Formula	Symmetry	Theory	Result
NbTe₂	P6₃/mmc, No. 194	r²SCAN+rVV10	plasma frequency 2.56 eV; root-mean-square Fermi velocity 3.26 ×10⁵ m/s; product of electrical resistivity ρ and carrier mean free path λ 26.1 ×10⁻¹⁶ Ω m²; minimum unscreened plasma frequency 1.04 eV; largest principal plasma frequency 3.04 eV; resistivity–mean free path product along the best axis 18.6 ×10⁻¹⁶ Ω m²
CsKNpCl6	P-31c	r²SCAN+U	average Bader volume per Cs atom 40.9 Å3; average Bader volume per K atom 22.7 Å3; average Bader volume per Np atom 18.4 Å3; average Bader volume per Cl atom 35.9 Å3